DFT results

hexagonal molybdenum disilicide, C dopant on a Si site (C(Si)) by DD-RSH-CAM (remark: this charge state isn't settled) -> minimum C–Si interatomic distance in charge state 0 1.97 Å, C displacement from the ideal lattice site, charge state 0 0.84 Å, minimum C–Si interatomic distance in charge state -2 1.91 Å, C displacement from the ideal lattice site, charge state -2 1.20 Å, minimum C–Si interatomic distance in charge state -4 1.83 Å, C displacement from the ideal lattice site, charge state -4 1.50 Å